DFT results

Calculations on Cs2AgVTe4 (space group Fddd) with r²SCAN+rVV10 yield an atomic volume of 38.6 Å3/atom.

With DFT-r2SCAN, we obtain for NiIrSi4 (space group P4/mmm) an atomic volume of 14.1 Å3/atom.

With r²SCAN+U+rVV10, we obtain for Lu2V2Si3O12 (space group I41/acd) an atomic volume of 11.0 Å3/atom.

With DFT-PBEsol, we obtain for Li2Sc2Zr5N8 (space group P3m1) an atomic volume of 11.1 Å3/atom.